rock-salt MnO in Fm3̄m, (100) slab; r2SCAN+U; ionization potential 4.3 eV
AlGe in P2₁/c, (110) slab; r²SCAN; ionization potential 4.2 eV
Mg₃Al₂Ge₃ in Pnma, (210) slab; r²SCAN; ionization potential 3.7 eV
TaON in C2/m, (110) slab; r²SCAN; ionization potential 6.6 eV
CuCdVO4 in Cmcm, (010) surface; r²SCAN; ionization potential 5.7 eV
Sr2ZnMoO6 in I4/m, (100) surface; r2SCAN+rVV10; ionization potential 5.9 eV
boron subarsenide (B₆As), (101̄1) slab; r2SCAN+rVV10; ionization potential 5.9 eV
ordered MgSe₀.₅S₀.₅ in R3̄m, (101̄4) slab; r2SCAN+rVV10; ionization potential 5.3 eV